Simulation summary

Crystal & Symmetry & System & Method & Surface formation energy [J m-2] \\
\hline
Cu5CdV2O12 & Pn-3 & (110) surface & r2SCAN & 0.77 \\